Simulation summary

When F-covered Mo(110) at a coverage of 4.8 F atoms/nm², starting from the clean surface (0.84 nm² cell) is calculated with r2SCAN+rVV10 (remark: from a provisional projection), the mean ICOHP of the intact back bonds to Mo before the modification (surface Mo bonded to 1 F of the added atoms) is -2.27 eV and the mean ICOHP of the intact back bonds to Mo after the modification (surface Mo bonded to 1 F of the added atoms) is -2.18 eV.